Computed values

DFT (r2SCAN) gives the Mg-decorated Σ9 (114)[1-10] symmetric tilt grain boundary in bcc Mo (occupying Mo lattice sites, 4.75 solutes per nm²) a nearest-neighbor Mg-Mo distance (shortest) of 2.76 angstrom, a Bader charge of the Mg solute of 1.58 e and a Δδ_n (normal expansion, relative to clean GB) of 0.12 angstrom.